Relaxed structures from a DFT study of Sn(NMe2)4 adsorbed on a free monolayer of WS2

They can include metastable forms and reference structures, such as a clean host or a free molecule. Learned potentials proposed many of the starting structures, and made any amorphous part.

A slab (C8H24N4S32SnW16), relaxed in r2SCAN+rVV10 with the first atom held:
85
Lattice="12.6823 0 0 -6.3411 10.9832 0 0 0 27" pbc="T T F"
S 1.585 0.915 5
S 4.757 0.913 5.003
S 7.925 0.914 5.003
S 11.098 0.915 5.002
S 0.001 3.66 5.005
S 3.171 3.66 5
S 6.343 3.66 5.002
S 9.514 3.663 5.003
S -1.583 6.406 5.005
S 1.586 6.407 5.006
S 4.757 6.408 5.005
S 7.926 6.408 5.003
S -3.17 9.154 5.002
S 0 9.151 5.006
S 3.171 9.15 5.004
S 6.342 9.152 5.004
W 0.002 1.829 6.566
W 3.171 1.829 6.563
W 6.34 1.829 6.565
W 9.51 1.831 6.563
W -1.584 4.576 6.568
W 1.588 4.575 6.566
W 4.757 4.575 6.563
W 7.929 4.577 6.564
W -3.17 7.323 6.564
W 0.001 7.321 6.569
W 3.171 7.321 6.568
W 6.342 7.322 6.568
W -4.756 10.07 6.565
W -1.585 10.068 6.568
W 1.586 10.067 6.566
W 4.756 10.066 6.565
S 1.591 0.917 8.13
S 4.752 0.916 8.132
S 7.926 0.915 8.128
S 11.092 0.915 8.121
S 0.003 3.659 8.132
S 3.173 3.656 8.122
S 6.344 3.661 8.125
S 9.512 3.66 8.128
S -1.586 6.409 8.131
S 1.587 6.404 8.131
S 4.757 6.403 8.13
S 7.929 6.407 8.129
S -3.173 9.154 8.124
S 0.002 9.153 8.129
S 3.172 9.153 8.13
S 6.342 9.154 8.13
H 0.047 0.244 10.53
H 4.713 3.708 10.608
H -1.81 9.049 10.606
H 2.423 4.511 10.683
H -4.147 8.331 10.722
H -0.566 1.879 10.829
H -1.373 10.692 11.079
H 5.112 2.1 11.219
C -0.404 0.887 11.289
N 3.071 2.615 11.309
C -2.002 9.839 11.344
N -3.41 10.203 11.314
C 4.476 2.972 11.388
H 1.163 3.496 11.393
H 11.285 0.476 11.521
C 2.215 3.778 11.475
C -4.258 9.045 11.55
H -5.308 9.337 11.606
Sn 2.441 0.936 12.289
H -1.668 9.456 12.322
H 4.765 3.422 12.352
H 2.359 4.299 12.437
N 0.417 0.924 12.478
H -4.007 8.503 12.477
H -0.347 2.776 13.237
C -0.162 1.729 13.535
H 11.555 1.306 13.843
N 3.362 0.919 14.1
H 3.481 3.009 14.227
H -3.138 9.82 14.295
H 0.49 1.737 14.411
C 3.479 2.132 14.878
C -3.052 10.712 14.92
H 4.422 2.139 15.443
H -2.141 10.606 15.524
H 2.663 2.258 15.609
H -3.908 10.718 15.616

A slab (C8H24N4S32SnW16), relaxed in r2SCAN+rVV10 with the first atom held:
85
Lattice="12.6823 0 0 -6.3411 10.9832 0 0 0 27" pbc="T T F"
S 1.585 0.915 5
S 4.758 0.915 5.003
S 7.929 0.917 5.006
S 11.096 0.917 5.005
S -0.001 3.662 4.998
S 3.172 3.661 4.999
S 6.344 3.662 5.003
S 9.511 3.661 5.002
S -1.584 6.41 5.004
S 1.585 6.411 5.002
S 4.757 6.409 5.002
S 7.927 6.408 5.005
S -3.168 9.153 5.003
S 0.002 9.155 5.006
S 3.171 9.156 5.005
S 6.339 9.154 5.005
W 0.002 1.833 6.563
W 3.172 1.831 6.562
W 6.342 1.831 6.565
W 9.513 1.835 6.569
W -1.586 4.577 6.562
W 1.585 4.577 6.559
W 4.755 4.578 6.563
W 7.93 4.577 6.566
W -3.169 7.324 6.566
W 0.001 7.323 6.568
W 3.171 7.322 6.564
W 6.341 7.324 6.566
W -4.755 10.068 6.563
W -1.584 10.069 6.568
W 1.586 10.07 6.568
W 4.756 10.071 6.569
S 1.588 0.913 8.122
S 4.756 0.918 8.129
S 7.927 0.92 8.131
S 11.102 0.924 8.131
S -0.001 3.664 8.121
S 3.168 3.662 8.125
S 6.34 3.661 8.123
S 9.517 3.663 8.132
S -1.585 6.405 8.13
S 1.586 6.405 8.127
S 4.756 6.407 8.128
S 7.927 6.409 8.128
S 3.171 9.15 8.127
S -3.171 9.154 8.129
S 0.001 9.154 8.131
S 6.342 9.155 8.13
H 9.29 0.046 10.546
H 0.996 2.523 10.524
H 7.447 4.516 10.543
H 4.533 10.253 10.711
H 6.565 2.229 10.808
H 0.181 4.815 10.764
H 9.121 4.851 10.982
H -0.003 1.176 11.084
C 3.604 10.511 11.25
C 0.301 2.201 11.312
N -0.851 3.085 11.342
C 8.222 4.313 11.293
N 8.477 2.885 11.364
H 3.117 9.563 11.52
C 7.267 2.13 11.646
C -0.458 4.461 11.586
H -1.329 5.116 11.634
H 7.493 1.07 11.773
H 7.874 4.746 12.246
H 0.875 2.19 12.254
Sn 10.19 2.358 12.318
N 10.17 0.333 12.428
H 0.114 4.595 12.519
H 6.739 2.475 12.551
H 5.703 10.442 12.971
C 4.708 10.676 13.385
H 4.269 9.729 13.726
N 10.223 3.218 14.158
H 11.189 0.327 14.263
H -0.366 3.171 14.289
H 8.135 3.225 14.347
C -1.243 3.231 14.938
C 9.029 3.217 14.975
H -1.162 4.162 15.517
H 8.963 2.345 15.646
H 8.996 4.117 15.606
H -1.184 2.397 15.658

A slab (C8H24N4S32SnW16), relaxed in r2SCAN+rVV10 with the first atom held:
85
Lattice="12.6823 0 0 -6.3411 10.9832 0 0 0 27" pbc="T T F"
S 1.585 0.915 5
S 4.756 0.915 4.996
S 7.929 0.917 4.996
S 11.099 0.917 5
S 0.002 3.662 4.999
S 3.169 3.661 4.991
S 6.343 3.662 4.989
S 9.514 3.662 4.996
S -1.583 6.409 4.998
S 1.588 6.408 5
S 4.755 6.411 4.996
S 7.927 6.411 4.996
S -3.17 9.155 4.999
S 0.001 9.153 4.998
S 3.172 9.153 5
S 6.341 9.154 5
W 0.001 1.832 6.562
W 3.172 1.834 6.557
W 6.342 1.833 6.555
W 9.512 1.832 6.561
W -1.585 4.579 6.559
W 1.59 4.577 6.561
W 4.755 4.575 6.551
W 7.926 4.578 6.555
W -3.169 7.324 6.56
W 0.002 7.323 6.561
W 3.172 7.322 6.564
W 6.341 7.322 6.56
W -4.755 10.068 6.562
W -1.584 10.069 6.561
W 1.585 10.07 6.559
W 4.757 10.07 6.562
S 1.589 0.917 8.123
S 4.757 0.92 8.122
S 7.925 0.919 8.122
S 11.098 0.918 8.126
S 0 3.667 8.119
S 3.178 3.664 8.121
S 6.338 3.664 8.112
S 9.509 3.664 8.123
S -1.584 6.409 8.123
S 1.586 6.404 8.125
S 4.759 6.396 8.121
S 7.927 6.408 8.12
S -3.169 9.154 8.124
S 0.002 9.154 8.124
S 3.169 9.158 8.121
S 6.341 9.152 8.125
H 2.999 7.264 10.487
H 6.339 2.362 10.617
H 0.999 2.874 10.63
H 7.376 4.591 10.607
H 4.562 8.09 10.613
H 2.701 2.516 10.907
H 0.174 5.144 10.936
H 6.467 5.974 11.226
C 3.658 7.798 11.176
C 1.849 3.082 11.292
N 5.467 4.126 11.342
N 2.139 4.509 11.291
C 6.686 4.917 11.397
H 4.836 2.12 11.513
C 5.754 2.71 11.481
H 3.15 8.73 11.469
C 0.965 5.276 11.686
H 1.2 6.34 11.74
H 1.586 2.683 12.287
Sn 3.87 4.979 12.288
N 3.954 6.992 12.335
H 6.344 2.471 12.38
H 7.226 4.824 12.355
H 0.546 4.969 12.659
H 5.814 7.925 12.797
C 4.853 7.648 13.262
H 4.399 8.574 13.64
H 5.059 7 14.115
H 5.174 2.906 14.2
N 3.861 4.54 14.284
H 3.539 2.471 14.736
H 2.42 6.021 14.654
C 4.314 3.255 14.772
H 1.865 4.377 15.043
C 2.738 5.051 15.046
H 4.631 3.344 15.82
H 3.029 5.196 16.096

A slab (C8H24N4S32SnW16), relaxed in r2SCAN+rVV10 with the first atom held:
85
Lattice="12.6823 0 0 -6.3411 10.9832 0 0 0 27" pbc="T T F"
S 1.585 0.915 5
S 4.758 0.916 4.999
S 7.928 0.917 5
S 11.097 0.917 5
S -0.002 3.663 4.998
S 3.174 3.664 4.997
S 6.344 3.664 5.003
S 9.511 3.664 5.004
S -1.586 6.409 5.004
S 1.586 6.41 4.997
S 4.759 6.409 5.003
S 7.928 6.409 5.006
S -3.17 9.153 5.004
S 0.001 9.155 5.001
S 3.172 9.156 5
S 6.343 9.153 5.004
W 0.001 1.833 6.56
W 3.171 1.833 6.559
W 6.343 1.832 6.562
W 9.512 1.832 6.563
W -1.584 4.578 6.565
W 1.586 4.577 6.557
W 4.757 4.578 6.564
W 7.927 4.578 6.568
W -3.169 7.324 6.568
W 0.001 7.325 6.563
W 3.172 7.325 6.561
W 6.342 7.324 6.568
W -4.755 10.07 6.566
W -1.584 10.069 6.564
W 1.586 10.07 6.564
W 4.756 10.069 6.563
S 1.587 0.92 8.125
S 4.753 0.92 8.119
S 7.928 0.916 8.126
S 11.1 0.918 8.121
S 0.003 3.663 8.124
S 3.17 3.662 8.123
S 6.341 3.66 8.129
S 9.514 3.662 8.129
S -1.581 6.409 8.129
S 1.587 6.404 8.117
S 4.753 6.409 8.128
S 7.927 6.409 8.131
S -3.168 9.157 8.13
S 0.002 9.155 8.129
S 3.17 9.155 8.126
S 6.341 9.156 8.129
H 6.462 0.443 10.62
H 9.703 1.516 10.604
H 2.032 8.086 10.611
H 4.601 10.349 10.597
H 0.486 7.263 10.884
H -1.359 10.483 10.868
C 5.612 0.302 11.293
H 5.012 1.224 11.27
H 2.008 6.437 11.254
C 1.503 7.413 11.29
C 9.208 1.179 11.524
H 3.972 8.994 11.545
C 4.063 10.082 11.515
N 2.75 10.711 11.52
H 8.222 1.648 11.562
H 9.804 1.564 12.369
H 4.697 10.396 12.362
N 6.062 0.026 12.639
N 1.509 7.936 12.638
Sn 1.436 9.95 12.894
H -0.289 6.945 13.231
H -2.025 9.915 13.204
C -1.382 10.743 13.544
H 4.322 0.65 13.631
H 1.221 6.112 13.634
C 0.753 7.103 13.554
H -1.01 10.497 14.54
H 0.735 7.546 14.552
N 1.804 10.164 14.878
H 7.22 1.063 14.972
H 3.003 8.442 14.961
C 7.99 0.487 15.487
H 8.921 1.077 15.475
C 2.873 9.393 15.481
H 3.84 9.922 15.469
H 7.687 0.382 16.538
H 2.638 9.174 16.532
